Calculated properties

Q: What does HSE06 give for a Zr–Y defect pair (ZrAl–YAl) in α-Al2O3 (charge 0, spin 1/2, about C3 symmetry, nucleus: Al with 6 O at 1.82 to 1.99 Å, 2.91 Å from the atom with the most spin, mean of 3 alike) (remark: the isotropic part lacks core polarization)?
A: The principal ²⁷Al hyperfine value (smallest in size) is 4.73 MHz, the principal ²⁷Al hyperfine value (middle in size) is 4.90 MHz and the principal ²⁷Al hyperfine value (largest in size) is 6.28 MHz.

Q: What does rev-vdW-DF2//r²SCAN+rVV10 give for the ligand transfer F* + Sn(acac)2 → acac* + SnF(acac), which hands acac to a top Hf atom (originally bonded to 6 F) on HfOF2 in the amorphous phase (1.39 nm² surface cell) (remark: not checked against measurements; one site of one small amorphous model)?
A: The adsorption energy before reaction (negative if bound) is -1.10 eV, the reaction energy (from the separated reactants to the separated products) is -0.74 eV, the reaction energy (from the separated reactants to the adsorbed products, before desorption) is -1.48 eV and the desorption energy of the gaseous product is 0.74 eV.

Task: estimate the r²SCAN-D4//ωB97X-D3(BJ) result for the gas-phase abstraction MoH2(EtCp)2 + H → MoH2(cyclo[C(CHCH3)CHCHCHCH])(EtCp) + H2 (remark: the same calculation in ωB97M-V missed its lab check on transition metals' reaction enthalpies).
Answer: reaction enthalpy at 298 K -82.5 kJ/mol

Task: estimate the DD-PBE0 on r²SCAN geometries result for a-SiOₓ, x = 1.75, with a single Ir interstitial (charge state q = -1, electron chemical potential at midgap, average over the cells' most stable sites) (remark: not checked against measurements; the glass is a bond-switching model).
Answer: solution energy (against a free Ir atom) -2.93 eV